DFT results

Mo<sub>2</sub>S<sub>2</sub>TeSe in Imm2
functional: DFT-LDA
remark: doubtful: it includes the strain energy of another functional's geometry
heat of formation: -0.68 eV atom⁻¹